rock-salt nickel(II) oxide; r²SCAN+U+rVV10; largest atom-resolved magnetic moment: 1.66 Bohr magnetons; magnetic polarization J: 0.00 T; lowest energy among non-FM spin configurations, referenced to FM: -113 meV per magnetic atom [expt.: ordered moment = 2 μB (for Ni, bulk)]
BaRh6Si4 (P-6m2); r2SCAN meta-GGA; volume per atom: 15 Å^3/atom
Hf4CoAg (F-43m); DFT (PBEsol); volume per atom: 19 Å^3/atom
Hf2Zr2N3 (C2/m), (001) surface; r²SCAN+rVV10; workfunction: 3.6 eV
Ca7Sn3O2 (Cmmm); r2SCAN meta-GGA; net magnetic moment μ: 0.0 μ_B/atom
ZrS3 (zirconium trisulfide) (P21/m); the study of doping limits (r²SCAN+rVV10, against HSE06's band edges); depth of the n-type pinning level below the bottom of the conduction band: -0.71 eV; p-type doping limit above the VBM: -0.32 eV
ZnSn2O5 (Cmcm); derived from HSE06, and from the study of self-trapping (r²SCAN, with the carrier's self-interaction removed), with any spin-orbit correction; calculated band gap (including any spin-orbit correction) minus the self-trapped hole level depth: 1.76 eV
ordered Sc0.125Ga0.875N(001) surface (Cm); the study of adsorption in HSE06 (starting from r²SCAN's structures); HSE06 adsorption energy of CO: -1.09 eV
TlCrF4 (C2/c); r²SCAN+U; density ρ: 6.30 g/cm³; decomposition energy (negative if stable): -27 meV atom⁻¹
Sr3(BO3)2 (strontium orthoborate) (C2/m), site: Sr1; r²SCAN+U ΔSCF, scaled to measurement; energy of the first 4f → 5d absorption band of Eu²⁺: 2.08 eV
Li2Ge2O5 (lithium digermanate) (Ccc2); r2SCAN meta-GGA; enthalpy of formation: -2.0 eV/atom
La6Ge3N2(001) surface (I4/mmm); r2SCAN meta-GGA; workfunction: 2.5 eV